When the (11-20) surface of CaMg [R-3m] (11.1 Å film) is calculated with DFT-PBE, the mean distance to the closest neighbouring atom is 3.374 angstrom, the slab thickness between the outermost nuclei is 9.434 angstrom and the min. internuclear distance is 3.265 angstrom.
When a tetragonal LiInO2(100) slab (4.3 Å film) is calculated with DFT-PBEsol, the mean distance to the closest neighbouring atom is 2.131 angstrom, the slab thickness between the outermost nuclei is 2.353 angstrom and the min. internuclear distance is 2.121 angstrom.
When a 2D slab of Se2 V1 [P-3m1] (2 layers) is calculated with PBE+D3(BJ) (remark: not the ground state), the mean distance to the closest neighbouring atom is 2.473 angstrom, the thickness d from the bottommost to the topmost atom is 9.180 angstrom and the mean layer spacing is 6.002 angstrom.
When a beta-Ge3N4(0001) slab [P63/m] (6.2 Å film) is calculated with DFT-PBE, the mean distance to the closest neighbouring atom is 1.796 angstrom, the slab thickness between the outermost nuclei is 5.286 angstrom and the min. internuclear distance is 1.743 angstrom.
When a Fe1 Mn1 Ni2(110) slab [P4/mmm] (5.6 Å film) is calculated with DFT-PBE, the mean distance to the closest neighbouring atom is 2.470 angstrom, the slab thickness between the outermost nuclei is 4.144 angstrom and the min. internuclear distance is 2.429 angstrom.
When a (010) film of KO3Cl (about 8 Å thick, with S for the outermost O) is calculated with DFT-PBEsol, the mean distance to the closest neighbouring atom is 1.800 angstrom, the thickness d from the bottommost to the topmost atom is 8.766 angstrom and the nearest-neighbor distance between a substituted site and the rest of the film is 1.989 angstrom.
When a Ge1 Si1 W1(001) slab [C2/m] (12.2 Å film) is calculated with DFT-PBE, the mean distance to the closest neighbouring atom is 2.613 angstrom, the slab thickness between the outermost nuclei is 11.09 angstrom and the min. internuclear distance is 2.546 angstrom.
We ran DFT-PBE on the (11-20) surface of BePdF6 [R-3] (4.8 Å film) and found that its mean distance to the closest neighbouring atom is 1.701 angstrom, its slab thickness between the outermost nuclei is 4.409 angstrom and its min. internuclear distance is 1.535 angstrom.